formula, system, method, remark, binding energy (positive if bound) relative to interstitial H 5.3 Å into the amorphous SiO2 (Fermi level at the VBM of Si) [eV], binding energy (positive if bound) relative to interstitial H 5.3 Å into the amorphous SiO2 (Fermi level at mid-gap of Si) [eV], binding energy (positive if bound) relative to interstitial H 5.3 Å into the amorphous SiO2 (Fermi level at the CBM of Si) [eV]
an N dangling bond (backed by two Si) with added H near the interface of nitrided SiO2 on Si(110), 0.2 Å into the Si from interface 2, hybrid DFT (HSE06), one site in one model; the defect moves or rebonds away from this site; a lower structure may be missing; this method missed its lab check, 1.14, 2.27, 2.36